DFT results

beta-Ga₂O₃, calcium–vacancy defect pair (Ca_Ga–V_Ga), Ga sites: CN = 4 to O, d_avg = 1.84 Å, and CN = 6 to O, d_avg = 2.00 Å, M = 0 μB (q = -2), 1 μB (q = -3), metastable at q = -2 by DD-r2SCAN (remark: one charge is never the lowest (negative U); may be a broken-symmetry spin state; the pair isn't bound at some charges; an unsure charge correction) → transition level ε(-3/-2) measured from the VBM 2.47 eV, transition level ε(-3/-2) measured down from the CBM 3.07 eV
thin-film GaN(0001) capacitor (wurtzite phase, SrO-terminated SrNbO₃(001) electrodes, short-circuited), film thickness 8 cation planes, cubic perovskite SrNbO₃ electrodes strained to the film, sharp interfaces, single domain by PBEsol with a finer k-mesh on r2SCAN+rVV10 geometries (remark: the same calculation in r2SCAN+rVV10 missed its lab check; an electrode reconstructed; carriers spilled into the film in r2SCAN+rVV10, so barriers and fields reflect a pinned band edge, not the interface; includes any change in the interface's bonding) → electron barrier change ΔΦ_n upon polarization switching (away from the electrode minus toward it) 2.55 eV
CH₂C(CH₂)NC* dissociation into CH₂CCH₂* and CN* on the Ni/Si-terminated NiSi(111) surface by harmonic transition-state theory on r2SCAN+rVV10//rev-vdW-DF2 (remark: the same calculation in rev-vdW-DF2 missed its lab check on barriers) → common logarithm of the rate constant of the back reaction in s⁻¹ per site, at 300 °C and unit coverages 1.2
tetragonal (P42/nmc) HfO2 with La on 3.12% of the cation sites and H on 1.56% of the anion sites, stress-free, one quasi-random Hf31LaO63H cell by HSE06 (remark: not checked against measurements; the tetragonal cell is distorted, and is tetragonal only on average; the cell is held, and may deform if free) → direction-averaged optical permittivity 4.44
Ge(110), with one H on each top Ge atom, etch step (*Ge)(*GeH)2Ge(OH) + HF(g) → (*GeH)2GeF(OH) + *GeH (HF breaking the Ge-Ge back bond), 1.36 nm² cell by r2SCAN+rVV10 (remark: its k-points omit Γ, so the gap may be too wide) → E_HOMO − E_vac of the slab before reaction -5.12 eV, lowest unoccupied orbital energy of the initial slab on the absolute vacuum scale -3.00 eV
Rh(CH₂CHCH₂)(CO)₂* → Rh(CH₂CHCH)(CO)₂* + H* on Rh(211) precovered with 7.5 CO/nm², supercell area of 1.07 nm² by RPBE//rev-vdW-DF2 (remark: the barrier may be too high, as the path starts above the reactants' lowest state; the layer rearranges into a higher form than its reference, and a lower one may exist; it binds differently on the clean surface) → change in apparent activation energy relative to the clean surface, both measured from the gas phase 3.67 eV
bixbyite In2O3 in Ia-3, Ti on In's site next to interstitial O, charge +2, spin 1/2, on the In site with 6 O at a mean 2.19 Å, about C1 symmetry, nucleus: In with 6 O at 2.08 to 2.29 Å, 3.21 Å from the atom with the most spin by PBEsol on HSE06 geometries (remark: the isotropic part lacks core polarization) → ¹¹⁵In isotropic hyperfine constant -20.0 MHz, b(¹¹⁵In) (A∥ = a + 2b) -0.37 MHz
non-crystalline In–Ga–Zn oxide with [In]:[Ga]:[Zn] = 1:2:1, O atom (bonded to 1 In, 2 Ga and 1 Zn; to 1 In and 2 Ga without the defect; 3.66 Å from the defect) at an O vacancy (charge +2; the missing O was bonded to 2 Ga and 2 Zn; nearest metals Ga at 2.1 Å, Zn at 2.2 Å, Zn at 2.5 Å, Ga at 2.6 Å and Ga at 3.4 Å) by r²SCAN (remark: not checked against measurements; a learned potential made the glass; without the cell's charged background, about 0.2 eV higher per unit of positive charge; with the core hole its sign may differ) → initial-state O 1s core-level binding energy shift relative to the O average in the defect-free film 0.84 eV, initial-state chemical shift of the O 1s XPS binding energy from the same atom's defect-free value 0.61 eV
α-Al₂O₃ in R3̄c, palladium substituting for aluminum (Pd_Al), charge -2, spin 1/2, about C1 symmetry, nucleus: Al with 6 O at 1.82 to 2.07 Å, 2.8 Å from the atom with the most spin by PBEsol on HSE06 geometries (remark: the isotropic part lacks core polarization) → a_iso(²⁷Al) -3.58 MHz, ²⁷Al anisotropic hyperfine constant b (A∥ = a + 2b) 0.75 MHz
single Ag atom adsorbed on clean InP(110) by HSE06//r2SCAN+rVV10 (remark: the same calculation in r2SCAN+rVV10 missed its lab check on barriers) → adatom migration barrier for hopping in the most favorable direction 0.278 eV, adatom migration barrier for hopping in the second most favourable direction 0.717 eV
Hf₂Si₂O₅N₂ in non-crystalline form, reaction Si-O + NH3 → Si-NH2 + H-O of one molecule with one Si-O bond, 1.59 Å Si–O bond, the one site taken for a low TS, attacked Si neighbours 3 O and 1 N, leaving O neighbours 1 Si and 1 Hf, 132° to the bond by PBE0-D3(BJ) on r2SCAN+rVV10 geometries (remark: not checked against measurements; a learned potential made the glass; other bonds change too; the search is unsure in glasses with a metal) → energy of the pre-reaction complex relative to the gas-phase molecule and the bare glass -1.45 eV
amorphous SiBCN (hydrogen content 8 at.%, cell composition Si₂₈B₂₄N₅₄C₈H₁₀), one NO molecule, deepest energy well in a single cell, centered 2.88 Å from the closest atom of the undisturbed matrix, with a closest N–N contact of 2.73 Å by rev-vdW-DF2 on r2SCAN+rVV10 geometries (remark: not checked against measurements; the glass is a bond-switching model; bonds of the glass change; the search can miss sites where the gas takes an electron or reacts; for the intact gas, which may also react with the glass; counted from a lower form of the glass) → insertion energy (from the gas phase, negative when bound) -0.50 eV
clean anatase-TiO₂(101) slab, surface Ti atom (bonded to 5 O; 4.5 Å below the adsorbate-free surface's top heavy atom) beside reacted XeF2 (split into Xe (with no bond to the surface) and 2 × F (on Ti)), at a coverage of 0.86/nm² by r2SCAN+rVV10 (remark: other products may be lower) → d_min(Ti–O) 1.77 Å, longest Ti–O bond 1.97 Å
clean Pd(111), C atom (in CH3; bonded to 3 H, and to Pd of the surface; one of 2 alike) of reacted GaMe3 (split into CH3Ga (on Pd) and 2 × CH3 (on Pd)), at a coverage of 0.95/nm² by r2SCAN on r2SCAN+rVV10 geometries (remark: other products may be lower) → Bader charge on C in the ground state -0.18 e, Bader charge on C in the core-hole state, including the charge of the hole -1.08 e, Bader electrons gained by the adsorbate upon core-hole creation (overestimates the charge transfer) 0.81
R-type BN bilayer whose stacking order changes from Ab Bc to Ab Ca as one layer slides over the other, ε_xx = ε_yy = +1%, atomic planes listed from the bottom, A/B/C for anions and a/b/c for cations by rev-vdW-DF2 (remark: not checked against measurements; this method probably binds layers somewhat too strongly) → interlayer E_bind 19.84 meV Å⁻², E_barrier for interlayer sliding 4.36 meV per unit cell, sliding energy barrier per unit area 0.785 meV Å⁻²
oxygen-vacancy–hydrogen complex near the interface of an amorphous HfO₂ film on amorphous Al₂O₃, z = 0.9 Å into amorphous Al₂O₃, with z = 0 at interface 1 by r²SCAN (remark: one site in one model; includes a wider rearrangement of the stack; not checked against measurements) → binding energy E_b referenced to an isolated H atom, positive for a bound state, for the Fermi level at the conduction band minimum of amorphous HfO₂ 3.18 eV